DFT results

According to DFT-r2SCAN, La₄ON₂ in I4/mmm has a volume per atom of 21 A^3/atom.
At the DFT-r2SCAN level, RhV₂S₄ in C2/m shows a volume per atom of 16 A^3/atom.